Simulation summary

Formula & Space group & Case & Theory & Remark & Result \\
\hline
Br6Na2W & Fm-3m & - & MACE-MPA-0 (machine-learned potential) & - & lowest ω_opt(Γ) (< 0 if imaginary) -68.30 cm-1 \\
CuAlF4 & P-43m & at 4 GPa & GGA-PBEsol & doubtful & ε(0) 14 \\